compound	space group	case	functional	result
NbMg3O5	P1	-	r2SCAN meta-GGA	cell volume per atom 10 Å³/atom
CuCa2Se3	Cmc21	-	r2SCAN meta-GGA	enthalpy of formation -1.6 eV atom⁻¹
pyrochlore bismuth zirconate	-	-	r2SCAN meta-GGA	D_calc 7.67 g/cm³; energy above the lowest-energy combination of other phases 75 meV per atom; cohesive energy 5.81 eV atom⁻¹
W2MoN5	C2/m	-	r2SCAN meta-GGA	magnetization M 0.0 μ_B/atom
Sc6MnNi	Amm2	no spin	r2SCAN meta-GGA	D_calc 3.92 g/cm³; cohesive energy 4.02 eV atom⁻¹; density of states at the Fermi level 1.05 per eV per atom
Fe3Mg2SbO9	P63/mcm	-	r2SCAN+U	enthalpy of formation -2.0 eV atom⁻¹
GaP3N6	P1	-	r2SCAN+rVV10	magnetization M 0.0 μ_B/atom
AlSr2SbO5	P212121	-	r2SCAN meta-GGA	D_calc 5.05 g/cm³; energy above the lowest-energy combination of other phases 131 meV per atom; cohesive energy 5.31 eV atom⁻¹
Ba3GeSe5	I4/mcm	-	r2SCAN meta-GGA	calculated smallest direct gap 1.27 eV
L10-ordered GaMn	-	(201) face	r2SCAN meta-GGA	electron work function 4.3 eV
Be7O4N2	P63/mmc	-	HSE06 hybrid DFT	calculated energy band gap 6.1 eV
Zn4P2S	P42/nmc	(116) face	r2SCAN+rVV10	surface energy σ 0.7 J m⁻²
Rh2FeCuO5	P-6m2	-	LDA+U, by the generalised Bloch theorem	pitch length of the magnetic spiral calculated with the generalized Bloch theorem 5 angstrom
CrPoI	P21/m	-	r2SCAN+rVV10	magnetization M 0.0 μ_B/atom
Cu3Au-type Pt3Hf	-	-	r2SCAN meta-GGA	bulk modulus B0 252 GPa
RuAg4O5	I4/m	-	r2SCAN meta-GGA	maximum local magnetic moment 1.01 μB; Js 0.00 T; absolute spin polarisation at the Fermi level 0.00 %; energy of the lowest non-ferromagnetic order relative to the ferromagnetic state -61 meV per magnetic atom